DFT results

## BiInF6 (R-3)
r2SCAN results
elastic constant (C15): -4.8 GPa

## C₆H₅NO₇PbS (P1̄, triclinic)
r²SCAN+rVV10 results
elastic constant (C24): 3.4 GPa
elastic constant (C25): -0.9 GPa
elastic constant (C26): 1.8 GPa
elastic constant (C34): 3.8 GPa
elastic constant (C35): 9.4 GPa
elastic constant (C36): -0.9 GPa

## MnGa₂Br₈ (manganese gallium bromide) (C2/m, monoclinic)
r²SCAN+U+rVV10 results
elastic constant (C46): -1.5 GPa

## Ba₂InO (barium indium oxide) (Cmcm, orthorhombic)
r²SCAN+rVV10 results
remark: elastically unstable
elastic constant (C11): 37.1 GPa
elastic constant (C12): 20.0 GPa
elastic constant (C13): 17.4 GPa
elastic constant (C22): 79.1 GPa
elastic constant (C23): 23.8 GPa
elastic constant (C33): 87.2 GPa

## C₄H₁₄O₆P₂Sn (P2₁/c, monoclinic)
r²SCAN+rVV10 results
elastic constant (C46): 3.5 GPa

## beta-SbO₂ (C2/c, monoclinic)
r2SCAN results
elastic constant (C44): 107 GPa
elastic constant (C55): 78.5 GPa
elastic constant (C66): 62.4 GPa
elastic constant (C15): -28.6 GPa
elastic constant (C25): -4.0 GPa
elastic constant (C35): -54.6 GPa

## K₄Na₂Pd(HIO₆)₂·8H₂O (P1̄, triclinic)
r2SCAN results
elastic constant (C11): 45.5 GPa
elastic constant (C12): 31.9 GPa
elastic constant (C13): 20.8 GPa
elastic constant (C22): 51.6 GPa
elastic constant (C23): 28.3 GPa
elastic constant (C33): 71.3 GPa

## C₁₄H₁₅NO₃S (P2₁, monoclinic)
r²SCAN+rVV10 results
elastic constant (C44): 7.3 GPa
elastic constant (C55): 5.9 GPa
elastic constant (C66): 4.5 GPa
elastic constant (C15): 1.6 GPa
elastic constant (C25): 0.2 GPa
elastic constant (C35): -1.6 GPa

## intermetallic Pd₁₃Ga₅ (C2/m, monoclinic)
r2SCAN results
elastic constant (C46): 4.4 GPa

## NiAuO2 (R-3m)
r²SCAN+U results
elastic constant (C11): 200 GPa
elastic constant (C12): 123 GPa
elastic constant (C13): 121 GPa
elastic constant (C33): 510 GPa
elastic constant (C44): 35.5 GPa
elastic constant (C14): 4.5 GPa

## C₁₀H₈N₆ (P2₁, monoclinic)
r²SCAN+rVV10 results
elastic constant (C11): 21.3 GPa
elastic constant (C12): 8.3 GPa
elastic constant (C13): 6.9 GPa
elastic constant (C22): 32.1 GPa
elastic constant (C23): 17.3 GPa
elastic constant (C33): 33.1 GPa

## C₁₆H₁₂FeN₈ (C2/c, monoclinic)
r²SCAN+rVV10 results
elastic constant (C11): 23.5 GPa
elastic constant (C12): 18.9 GPa
elastic constant (C13): 19.4 GPa
elastic constant (C22): 35.9 GPa
elastic constant (C23): 15.0 GPa
elastic constant (C33): 30.1 GPa